Computed values

Calculations on Ir(hfac) adsorbed on Ir(100) (hfac: hexafluoroacetylacetonate) with rev-vdW-DF2 yield a longest C-F bond length within the adsorbate of 1.36 Å.